Computed values

| Compound | Space group | System | Theory | Remark | D(E) averaged from about 0.4 eV below to about 0.4 eV above E_F [states/eV per atom] |
|---|---|---|---|---|---|
| cubic Ba2CaIrO6 | Fm-3m | Ba-site Sr (Sr_Ba), substituted fraction x = 1/6 | DFT (LDA) | doubtful | 0.626 |
| Ti5ZrN6 | P-3m1 | - | DFT-PBE | - | 0.409 |
| NiAs-type BiNi | - | - | DFT-PBEsol | - | 0.626 |
| monoclinic Ti2IrPdSi4 | Pm | neutral vacancy on the Pd sublattice (V_Pd), 32-site supercell | LAK | - | 0.427 |
| orthorhombic PtSi | Pnma | - | WC | - | 0.247 |
| trigonal MgCd | P3m1 | neutral vacancy on the Cd sublattice (V_Cd) (site 3 of 3), 24-site supercell | DFT-PBE | - | 0.403 |
| orthorhombic NbTi3Si4 | Pmmm | neutral vacancy on the Nb sublattice (V_Nb), 32-site supercell | DFT-PBE | - | 0.651 |
| monoclinic CoNi3GeSi3 | Pm | neutral Ge antisite on the Ni site (Ge_Ni) (next to 2 Co, 2 Ge, 2 Ni and 4 Si), 32-site supercell | DFT-PBEsol | - | 0.343 |